Computed values

compound  case  functional  remark  ΔE_seg (reference: same defect in bulk TiSi2, negative = segregation favored) [eV]
diffusion of the pair of substitutional S and a vacancy on Si sites along the (131) twin boundary in C54 TiSi2  with a the shortest axis and c the longest  PBEsol  not checked against measurements  -1.38